Simulation summary

With transition-state theory on r2SCAN+rVV10, we obtain for the reaction Ga-O + NH3 → Ga-NH2 + H-O of one molecule with one Ga-O bond in amorphous InGaZnO4 (at one 1.85 Å bond picked for a low product, with the attacked Ga bonded to 5 O, and the leaving O to 1 Ga and 2 In at angles of 97° and 150° to the bond) (remark: not checked against measurements; a learned potential made the glass; other bonds change too; the search is unsure in glasses with a metal; the attacked bond doesn't fully break; includes a lasting rearrangement of the glass; no tunnelling or back reaction) a lg r at 400 °C (reaction frequency r per bond in s⁻¹, gas uptake equilibrated at 1 bar) of -4.5 and a lg r at 900 °C (reaction frequency r per bond in s⁻¹, gas uptake equilibrated at 1 bar) of -0.4.